First-principles data

## Ba7SrTi8O24 (space group I4mm), Ba 3d core level, reference: barium, in space group 229
r²SCAN results
binding energy relative to the valence band maximum: 777.35 eV
binding energy shift ΔEB: -3.15 eV
initial-state CLS: -4.89 eV
final-state part of the XPS binding energy shift: 1.73 eV

## Nb₂P₄O₁₅ (space group P2₁, No. 4), O(1s) photoemission peak
HSE06 results
binding energy relative to the valence band maximum: 527.79 eV

## Ba2LaNbO6 (space group C2/m), O 1s core level, reference: IrO2, in space group 136
r²SCAN results
binding energy relative to the valence band maximum: 527.36 eV
binding energy shift ΔEB: -2.64 eV
initial-state CLS: -3.87 eV
final-state part of the XPS binding energy shift: 1.23 eV

## ZnBe2S3 (space group Fdd2), Be 1s core level, reference: beryllium, in space group 194
r²SCAN results
binding energy relative to the valence band maximum: 111.81 eV
binding energy shift ΔEB: 0.01 eV
initial-state CLS: -0.85 eV
final-state part of the XPS binding energy shift: 0.86 eV

## BaCa₂MgSi₂O₈ (space group P-3, No. 147), Si(2p3/2) photoemission peak
HSE06 results
binding energy relative to the valence band maximum: 98.06 eV

## gallium aluminum oxide (GaAl₃O₆) (space group R-3, No. 148), Al(2p) photoemission peak, reference: aluminium, in space group 225
r²SCAN results
binding energy relative to the valence band maximum: 71.91 eV
binding energy shift ΔEB: -0.79 eV
initial-state CLS: -3.20 eV
final-state part of the XPS binding energy shift: 2.41 eV

## GeSe2 (space group Fdd2), Se 3d5/2 core level
HSE06 results
binding energy relative to the valence band maximum: 52.53 eV

## monoclinic Dy2O3 (space group C2/m), O 1s core level
HSE06 results
binding energy relative to the valence band maximum: 526.09 eV

## gallium aluminum oxide (Ga₃AlO₆) (space group P-1, No. 2), Al(2p) photoemission peak, reference: aluminium, in space group 225
r²SCAN results
binding energy relative to the valence band maximum: 72.19 eV
binding energy shift ΔEB: -0.51 eV
initial-state CLS: -2.83 eV
final-state part of the XPS binding energy shift: 2.31 eV

## CaFe2O4-type SrY₂O₄, O(1s) photoemission peak
HSE06 results
binding energy relative to the valence band maximum: 526.06 eV

## X2-Y2SiO5 (space group C2/c), Y 3d core level, reference: yttrium, in space group 194
r²SCAN results
binding energy relative to the valence band maximum: 155.08 eV
binding energy shift ΔEB: -0.72 eV
initial-state CLS: -3.35 eV
final-state part of the XPS binding energy shift: 2.63 eV

## Sr4Hf3O10 (space group I4/mmm), Hf 4f7/2 core level
HSE06 results
binding energy relative to the valence band maximum: 13.04 eV

## Ga₄As₃P (space group P-43m, No. 215), P(2p3/2) photoemission peak
HSE06 results
binding energy relative to the valence band maximum: 128.26 eV

## high-pressure clinoenstatite (MgSiO3) (space group C2/c), Mg 2p core level, reference: magnesium, in space group 194
r²SCAN results
binding energy relative to the valence band maximum: 48.27 eV
binding energy shift ΔEB: -1.23 eV
initial-state CLS: -3.86 eV
final-state part of the XPS binding energy shift: 2.63 eV

## rocksaline MgMoN₂, N(1s) photoemission peak, reference: TiN, in space group 225
r²SCAN results
binding energy relative to the valence band maximum: 397.14 eV
binding energy shift ΔEB: -0.03 eV
initial-state CLS: -0.43 eV
final-state part of the XPS binding energy shift: 0.40 eV

## alpha-Fe₂O₃ (space group R-3c, No. 167), Fe(2p3/2) photoemission peak
r2SCAN+U results
binding energy relative to the valence band maximum: 711.38 eV